Simulation summary

1. cubic Y$_2$O$_3$, nearest-neighbor H$_{\mathrm{i}}$–H$_{\mathrm{i}}$ pair, charge 0, C1 symmetry: HSE06 at r²SCAN's lattice (remark: the structure may be metastable in r2SCAN) defect bond length d_H-O (shortest) 0.978 angstrom, H···O distance to the nearest acceptor faced by the defect's H nearest to O 1.995 angstrom, defect bond length d_H-Y (shortest) 2.194 angstrom